First-principles data

Compound & Symmetry & Functional & Result \\
\hline
Ca6PS4 & No. 63 & r2SCAN & magnetisation μ0M 0.043 T; spin polarization ratio at the Fermi level 10 % \\
La3BeTiS7 & No. 173 & r2SCAN & splitting between the top valence band and the next same-spin band 0.00 eV \\